First-principles data

[DFT (PBEsol)] Mn₃AsCl₂Br [Pm], -0.5% equibiaxial strain in (010): lattice parameter a = 6.672 Å, b-axis lattice constant = 3.877 Å, length of lattice vector c = 7.355 Å, theoretical density = 3.409 g/cm^3, mean nearest-neighbour (NN) spacing = 2.420 Å, shortest bond length from As to its first coordination sphere = 2.443 Å